At the r2SCAN+rVV10 level, BaPbZr2S6 (P21/m, monoclinic) shows a binding energy of a hydrogen-like acceptor of 5.3 meV, an orbital radius of a hydrogen-like acceptor of 19.7 Å, a binding energy of a hydrogen-like donor of 1.9 meV, an orbital radius of a hydrogen-like donor of 53.3 Å and a static permittivity that screens a point charge of 67.6.

At the r²SCAN level, the magnesium germanium diphosphide(001) surface (I-42d, tetragonal) shows a surface energy of 0.96 J/m2.

At the r²SCAN level, LiRh3Cu4In8 (Pm-3m) shows a volume of 16.6 Å³/atom.

At the r2SCAN+rVV10 level, SbTe2 (C2/m, monoclinic) shows a density of 6.28 g/cm³, an energy above competing phases of 38 meV/atom, a cohesive energy of 2.67 eV/atom and a states at Fermi level of 0.14 per eV per atom.

According to r²SCAN, Be4SeS3 (Pmn21, orthorhombic) has a bulk modulus of 92 GPa.

According to r2SCANh, Mg2Zn9GaSe12 (Pm) has a formation energy of -0.93 eV/atom.

At the r2SCAN+rVV10 level, Y6RhTe5 (C2/m) shows a density of 6.10 g/cm³, an energy above competing phases of -27 meV/atom, a cohesive energy of 5.19 eV/atom and a states at Fermi level of 0.47 per eV per atom.

At the HSE level, Sr8ON4 (F-43m, cubic) shows a calculated band gap of 0.85 eV.

At the r²SCAN level, interstitial H in GdAlO3 perovskite (Pnma) (remark: may include the filling of a band) shows a binding energy of one added H atom of -3.62 eV.

At the r²SCAN level, Ni4Zn3Te (P4/nmm, tetragonal) (remark: the magnetic order is undecided) shows a largest atomic moment of 0.19 μB, a magnetisation of 0.00 T, a size of the spin polarisation at Fermi level of 0.00 % and a lead of parallel spins over the best other order of -1 meV per magnetic atom.

At the r2SCAN+rVV10 level, YBi2ScO8 (C2, monoclinic) shows a shear modulus of 59 GPa and a Young's modulus of 155 GPa.

According to r²SCAN, Y2CuAl (Amm2, orthorhombic) has a density of 4.77 g/cm³, an energy above competing phases of 58 meV/atom, a cohesive energy of 4.25 eV/atom and a states at Fermi level of 0.87 per eV per atom.

According to r2SCAN+rVV10, CsInB2N2 (P-6m2) has a volume of 22.6 Å³/atom.

According to r2SCAN+rVV10, Bi2CdO4 (P21/c, monoclinic) has a bulk modulus of 40 GPa.

At the r2SCAN+rVV10 level, the CaSiAs2(110) surface (I-42d, tetragonal) shows an ionization potential of 4.29 eV.

According to r2SCAN+rVV10, Cs2Sc6Se6S3 (P-31m, trigonal) has a formation energy of -1.99 eV/atom.

According to r2SCAN+rVV10, ZnGaAlTeSe3 (P1, triclinic) has a density of 4.92 g/cm³, an energy above competing phases of 29 meV/atom and a cohesive energy of 3.49 eV/atom.

At the G0W0@r2SCAN level, BaEr2Se4 (Pnma, orthorhombic) (start: r²SCAN) (remark: 4f levels left out) shows a least direct gap by G0W0 from r2SCAN of 2.75 eV and an excess of the least direct gap over the band gap by G0W0 from r2SCAN of 0.00 eV.

According to r2SCAN+rVV10, the (10-11) surface of Th5Bi3 (P63/mcm) has a surface energy of 1.15 J/m2.

According to r2SCAN+U, scaled to measurement, Mg2AuI5 (C2/m, monoclinic) (ion: Mn2+) has an energy of Mn²⁺'s emission from r2SCAN+U of 1.83 eV.

According to r²SCAN, Zr5Si6Se4 (P4/n, tetragonal) has a magnetic moment of 0.00 μB/atom.

At the r²SCAN level, Ca2Pd5Ga4 (Fmmm, orthorhombic) shows a magnetic moment of 0.00 μB/atom.

According to a learned potential, on a structure that the potential relaxed and DFT didn't, CoSi4 (I41/amd) has a volume by a learned potential, on a structure that it relaxed and DFT didn't of 13.93 Å³ per atom, a formation energy by a learned potential, on a structure that it relaxed and DFT didn't of -0.084 eV per atom and an energy above rivals by a learned potential, on a structure that it relaxed and DFT didn't of 151 meV per atom.

At the r²SCAN level, CaAg3F6 (C2/m, monoclinic) shows a calculated least direct gap of 0.34 eV.

At the r2SCAN+rVV10 level, 2H-niobium(IV) sulfide shows a largest atomic moment of 0.42 μB, a magnetisation of 0.00 T and a lead of parallel spins over the best other order of -6 meV per magnetic atom.

According to r²SCAN, PrPt4B (P6/mmm) has a volume of 16.6 Å³/atom.

According to the study of a defect (r2SCAN, against HSE06's band edges), a hydrogen interstitial (H_{i}) in beta-trilithium tantalate has a defect's formation energy in mid-gap, under the growth that favours it of 1.00 eV.

According to r²SCAN, Ca2BiI (C2/c) has a formation energy of -1.37 eV/atom.

At the r²SCAN level, Ca2OsO6 (P42/mnm) shows a formation energy of -2.06 eV/atom.

According to band alignment in G0W0 (on r2SCAN's bands), the (101) surface of scheelite-type sodium rhenate(VII) (remark: about 1.1 eV more on a face of like energy) has an ionisation energy by G0W0 at the most stable face of 8.60 eV and an electron affinity by G0W0 of 2.25 eV.

According to HSEsol, LiSr2SiH (P63/mmc, hexagonal) has a formation energy of -0.37 eV/atom.

According to r2SCAN+rVV10, Cs10ICl9 (P4/mmm, tetragonal) has a shear modulus of 12 GPa and a Young's modulus of 31 GPa.